Calculated properties

formula, space group, system, theory, remark, ω_max(Γ) [1/cm]
PbTe2, I4/mcm, strained +6.75% in shear between [110] and [001], GFN1-xTB (tight binding), without LO-TO splitting, 226
CuSrGe, I4_1md, -, r²SCAN, without LO-TO splitting, 197
AlY3Mg2, P-3m1, -, GGA-PBEsol, without LO-TO splitting, 242
IrCdF6, R-3, -, HISS, without LO-TO splitting, 677
InGeTe2, R-3m, +0.5% uniaxial deformation along [1-100], LDA, without LO-TO splitting, 149
AuBa2O2Cl, R-3m, "+2% biaxial strain parallel to (11-20), zero out-of-plane strain", r²SCAN, without LO-TO splitting, 577
orthorhombic RuB2, -, strained +0.75% in shear between [001] and [100], HISS, without LO-TO splitting, 878
Sr3Ba3As2PBr3, Cm, -, r²SCAN, without LO-TO splitting, 219
Au2Pt, C2/m, "under uniaxial strain of +2.4% in the [100] direction, other dimensions fixed", GGA-PBEsol, without LO-TO splitting, 156
Ag2Cu2MgSr, P-3m1, -, GGA-PBEsol, without LO-TO splitting, 216
AlLaCN2O2, P3m1, -, GGA-PBEsol, without LO-TO splitting, 2096
HfCdN2, I4_1/amd, same cell size and shape as MgHfN2, GGA-PBEsol, without LO-TO splitting, 618
AlCuCl4, I-4, -, PET-MAD-S 1.6 (machine-learned potential), without LO-TO splitting, 471
L10 PtV, -, -1% isotropic strain within the (001) plane, WC, without LO-TO splitting, 227
Zn3Cd2SnTe6, P3m1, -, HSE, without LO-TO splitting, 180
MgZrTa, Cmme, -, EAM (force field), without LO-TO splitting, 290
Al3P2As, P3m1, -, GGA-PBEsol, without LO-TO splitting, 435
LaSnN2I, P21/m, at 2 GPa, HSE, without LO-TO splitting, 699
ordered Hg0.25Zn0.75Se, P3m1, -, PET-OMAD-S (machine-learned potential), without LO-TO splitting, 231
Mn2P, P4/nmm, -, r²SCAN, not the ground state; doubtful; without LO-TO splitting, 418
V2SrO6, C2/m, -, r²SCAN, without LO-TO splitting, 930
marcasite-type FeSe2, -, +1% isotropic strain within the (010) plane, r²SCAN, without LO-TO splitting, 311
AgCo2Ru, P3m1, under an applied pressure of 3 GPa, PET-OMat-S (machine-learned potential), without LO-TO splitting, 286
ordered ZnIn0.5Ga1.5O4, R-3m, -, r²SCAN+D3(BJ)-ATM, without LO-TO splitting, 680